At the r2SCAN+rVV10 level, the reaction Si-O + CH3OH → Si-OCH3 + H-O of one molecule with one Si-O bond in amorphous SiOCN with 11% H (modelled as Si40O40N18C10H14) (at one 1.64 Å bond picked as typical, with the attacked Si bonded to 2 O and 2 C, and the leaving O to 2 Si at an angle of 120° to the bond, in the product) (remark: the glass is a bond-switching model; other bonds change too; the attacked bond doesn't fully break) shows a Bader charge of the attacked Si of 2.99 e, a Bader charge of the leaving O of -1.54 e, a Bader charge of the molecule's O of -1.44 e and a Bader charge of the transferred H of 0.66 e.

At the r2SCAN+rVV10 level, the reaction Si-C + HCl → Si-Cl + H-C of one molecule with one Si-C bond in hydrogenated a-SiCN containing 21 atom % H (Si46N32C26H28 supercell) (at one 1.92 Å bond picked as typical, with the attacked Si bonded to 1 H, 1 N and 2 C, and the leaving C to 4 Si at angles of 97°, 111° and 119° to the bond, in the product) (remark: the glass is a bond-switching model; the molecule splits at another bond first) shows a Bader charge of the attacked Si of 2.87 e, a Bader charge of the leaving C of -2.18 e, a Bader charge of the molecule's Cl of -0.78 e and a Bader charge of the transferred H of 0.10 e.

According to r2SCAN+rVV10, the reaction Si-O + HBr → Si-Br + H-O of one molecule with one Si-O bond in amorphous Si40O70 cell representing SiOₓ at x = 1.75 (at one 1.63 Å bond picked as typical, with the attacked Si bonded to 3 O and 1 Si, and the leaving O to 2 Si at an angle of 147° to the bond, with the molecule beside it, before it reacts) (remark: the glass is a bond-switching model) has a Bader charge of the attacked Si of 2.37 e, a Bader charge of the leaving O of -1.64 e, a Bader charge of the molecule's Br of -0.16 e and a Bader charge of the transferred H of 0.19 e.

At the r2SCAN+rVV10 level, the reaction Si-O + H2 → Si-H + H-O of one molecule with one Si-O bond in vitreous Zn2SiO4 (in the reacted configuration of a chosen 1.68 Å Si–O bond whose attacked Si is bonded to 4 O and whose leaving O is bonded to 1 Si and 3 Zn at 87°, 108° and 108° to it) (remark: a learned potential made the glass; other bonds change too; reducing the cations instead may be far more favourable) shows a Bader charge of the attacked Si of 3.12 e, a Bader charge of the leaving O of -1.26 e, a Bader charge of the molecule's attacking H of -0.67 e and a Bader charge of the transferred H of 0.62 e.

According to r2SCAN+rVV10, the reaction Si-O + CH3OH → Si-OCH3 + H-O of one molecule with one Si-O bond in Si22C22O33H66 model of organosilicate glass (SiCOH) with a methyl-to-silicon ratio of 1 (at the transition state for one 1.64 Å bond selected for low TS energy, attacked Si coordinated to 3 O and 1 C, leaving O to 2 Si at 127° to that bond) (remark: the glass is a bond-switching model) has a Bader charge of the attacked Si of 3.13 e, a Bader charge of the leaving O of -1.54 e, a Bader charge of the molecule's O of -1.34 e and a Bader charge of the transferred H of 0.66 e.

According to r2SCAN+rVV10, the reaction Si-O + H2 → Si-H + H-O of one molecule with one Si-O bond in amorphous Hf2Si2O5N2 (at one 1.61 Å bond picked for a low transition state, with the attacked Si bonded to 3 O and 1 N, and the leaving O to 1 Si and 1 Hf at an angle of 97° to the bond, with the molecule beside it, before it reacts) (remark: a learned potential made the glass; other bonds change too) has a Bader charge of the attacked Si of 3.19 e, a Bader charge of the leaving O of -1.48 e, a Bader charge of the molecule's attacking H of -0.16 e and a Bader charge of the transferred H of 0.15 e.

At the r2SCAN+rVV10 level, the reaction Si-N + HBr → Si-Br + H-N of one molecule with one Si-N bond in Si52N56H16 model of Si-rich a-SiN:H with 13% hydrogen content (at the barrier top, for a typical 1.75 Å bond whose attacked Si has 1 H and 3 N neighbours and whose leaving N has 3 Si neighbours at 108° and 133° to the bond) (remark: the glass is a bond-switching model; the highest of 2 saddles) shows a Bader charge of the attacked Si of 2.98 e, a Bader charge of the leaving N of -2.11 e, a Bader charge of the molecule's Br of -0.45 e and a Bader charge of the transferred H of 0.32 e.

At the r2SCAN+rVV10 level, the reaction Si-C + HBr → Si-Br + H-C of one molecule with one Si-C bond in hydrogenated amorphous silicon carbide (SiC:H) with 42% H (modelled as Si40C44H60) (at one 1.88 Å bond picked for a low transition state, with the attacked Si bonded to 3 C and 1 Si, and the leaving C to 2 H and 2 Si at angles of 111°, 111° and 112° to the bond, at the transition state) (remark: the glass is a bond-switching model) shows a Bader charge of the attacked Si of 1.82 e, a Bader charge of the leaving C of -1.22 e, a Bader charge of the molecule's Br of -0.63 e and a Bader charge of the transferred H of 0.22 e.

According to r2SCAN+rVV10, the reaction Si-Si + H2 → Si-H + H-Si of one molecule with one Si-Si bond in amorphous SiOₓ with x = 1.5 (modelled as Si44O66) (at one 2.34 Å bond picked as typical, with the attacked Si bonded to 2 O and 2 Si, and the leaving Si to 4 Si at angles of 96°, 97° and 104° to the bond, at the transition state) (remark: the glass is a bond-switching model; other bonds change too) has a Bader charge of the attacked Si of 2.18 e, a Bader charge of the leaving Si of 0.23 e, a Bader charge of the molecule's attacking H of -0.45 e and a Bader charge of the transferred H of -0.67 e.

According to r2SCAN+rVV10, the reaction Si-O + HBr → Si-Br + H-O of one molecule with one Si-O bond in amorphous Si-O-C network in which 9% of the atoms are C and none are H (model stoichiometry Si42C10O64) (in the product state for one 1.65 Å bond selected for its low-energy transition state, attacked Si coordinated to 3 O and 1 C, leaving O to 2 Si at 92° to that bond) (remark: the glass is a bond-switching model) has a Bader charge of the attacked Si of 2.97 e, a Bader charge of the leaving O of -1.46 e, a Bader charge of the molecule's Br of -0.65 e and a Bader charge of the transferred H of 0.66 e.

At the r2SCAN+rVV10 level, the reaction Si-O + NH3 → Si-NH2 + H-O of one molecule with one Si-O bond in vitreous TiSi2O6 (at one 1.64 Å bond picked for a low transition state, with the attacked Si bonded to 4 O, and the leaving O to 1 Si and 1 Ti at an angle of 140° to the bond, before the molecule comes) (remark: a learned potential made the glass) shows a Bader charge of the attacked Si of 3.25 e and a Bader charge of the leaving O of -1.39 e.

At the r2SCAN+rVV10 level, the reaction Si-C + HBr → Si-Br + H-C of one molecule with one Si-C bond in bridged organosilica glass (SiCOH) with 25% CH2 and 75% O bridges (simulated as Si32C16O48H32) (before reaction, with the molecule adjacent to one 1.87 Å bond selected for low transition-state energy, the Si under attack bound to 2 O and 2 C, the leaving C to 2 H and 2 Si at 108°, 108° and 120° from the bond) (remark: the glass is a bond-switching model) shows a Bader charge of the attacked Si of 3.03 e, a Bader charge of the leaving C of -1.44 e, a Bader charge of the molecule's Br of -0.42 e and a Bader charge of the transferred H of 0.37 e.

According to r2SCAN+rVV10, the reaction Si-CH3 + HBr → Si-Br + CH4 of one molecule with one Si-CH3 bond in OSG network (SiCOH) of composition Si30C10O55H30 with a third as many CH3 groups as silicon atoms (at one 1.84 Å bond picked for a low product, with the attacked Si bonded to 3 O and 1 C, and the leaving C to 3 H and 1 Si at angles of 111°, 111° and 111° to the bond, before the molecule comes) (remark: the glass is a bond-switching model) has a Bader charge of the attacked Si of 3.16 e and a Bader charge of the leaving C of -0.76 e.

At the r2SCAN+rVV10 level, the reaction Si-H + NH3 → Si-NH2 + H2 of one molecule with one Si-H bond in silicon (amorphous, hydrogenated, 10 at.% H, cell formula H12Si108) (at one 1.5 Å bond picked as typical, with the attacked Si bonded to H at 1.50, Si at 2.30, Si at 2.32 and Si at 2.32 Å, and the leaving H to 1 Si, before the molecule comes) (remark: a learned potential made the glass) shows a Bader charge of the attacked Si of 0.93 e and a Bader charge of the leaving H of -0.64 e.

According to r2SCAN+rVV10, the reaction Si-O + HBr → Si-Br + H-O of one molecule with one Si-O bond in vitreous La2Si2O7 (product of attack on a representative 1.66 Å Si–O bond, attacked Si initially coordinated by 4 O, leaving O by 2 Si at 118° to that bond) (remark: a learned potential made the glass; other bonds change too) has a Bader charge of the attacked Si of 3.09 e, a Bader charge of the leaving O of -1.49 e, a Bader charge of the molecule's Br of -0.71 e and a Bader charge of the transferred H of 0.67 e.

At the r2SCAN+rVV10 level, the reaction Si-O + H2 → Si-H + H-O of one molecule with one Si-O bond in vitreous Al2SiO5 (at one 1.61 Å bond picked for a low product, with the attacked Si bonded to 4 O, and the leaving O to 1 Si and 1 Al at an angle of 113° to the bond, before the molecule comes) (remark: a learned potential made the glass) shows a Bader charge of the attacked Si of 3.22 e and a Bader charge of the leaving O of -1.62 e.

At the r2SCAN+rVV10 level, the reaction Si-C + CH3OH → Si-OCH3 + H-C of one molecule with one Si-C bond in amorphous SiBCN with 8% H (modelled as Si28B24N54C8H10) (at one 1.81 Å bond picked as typical, with the attacked Si bonded to 2 N and 2 C, and the leaving C to 2 B and 2 Si at angles of 81°, 104° and 132° to the bond, before the molecule comes) (remark: the glass is a bond-switching model) shows a Bader charge of the attacked Si of 2.94 e and a Bader charge of the leaving C of -2.72 e.